{"formula": "B1 LaTe", "expt.": "resistivity = 50 μΩ cm (NaCl type)", "xc": "PBEsol", "remark": "doubtful", "resistivity at 300 K [μΩ cm]": 24.1}